Crystal	Space group	Theory	Remark	Theoretical bandgap energy [eV]	experiment
Sn4As3	R3m, No. 160	r2SCAN+rVV10	-	0.0	Sn4As3 (laitakarite type, R-3m): band gap 0 eV (a metal, no gap)
PbGa2O4	Ama2, No. 40	HSE06	-	4.8	-
ZnGe(PO4)2	P3221, No. 154	HSE06	-	5.7	-
Er2Ir3Sn5	Cmc21, No. 36	r2SCAN	4f levels left out	0.0	-
YCr(BO3)2	R-3, No. 148	HSE06	-	5.2	-
Mg4TeSe3	R3m, No. 160	an optimally tuned hybrid with spin-orbit coupling	-	3.1	-
Y4AsTe3	Cmmm	r2SCAN+rVV10	-	0.0	-
BaMg2UN4	Fmm2, No. 42	HSE06	-	2.4	-